First-principles data

PtPd2Ni (space group Pmm2) by EAM (force field) → Hill-averaged shear modulus GH 58.44 GPa, Young's modulus E in the Hill approximation 161.1 GPa, Poisson's ratio νH in the Hill approximation 0.378, longitudinal sound velocity vl (polycrystalline) 4.613 km s⁻¹, transverse wave speed cT in a polycrystalline solid 2.041 km s⁻¹, Debye temperature ΘD from the average sound velocity 285.9 K
Cu4PtNi2Al (space group R-3m), at 12 GPa by MACE-MPA-0 (machine-learned potential) → average volume per atom 11.6 A^3/atom
TaTi2VSi4 (space group Pmmm) by revPBE → theoretical E_gap 0.00 eV
zinc-blende CuCl (space group F-43m), +1% uniaxial strain along [001] by GW (G0W0@PBE) → theoretical Eg (direct) 1.682 eV [experiment: unstrained CuCl (F-43m): band gap 3.4 eV (0 K)]